First-principles data

Within DFT-r2SCAN, 1T-PtTe2 (-1% uniaxial strain along [11-20]) is found to have a mean transverse strain of 0.516 %.
Within DFT-r2SCAN, In3N2P (space group P3m1) (+1% uniaxial strain along [11-20]) is found to have a mean transverse strain of -0.310 %.
LiBeP (space group P4/nmm) (-0.75% uniaxial strain along [001]) was studied in DFT-PBEsol, where its mean transverse strain equals 0.098 %.
Mg2Cu3S4Te (space group R3m) (-1.5% uniaxial strain along [0001]) was studied in DFT-r2SCAN, where its mean transverse strain equals 0.460 %.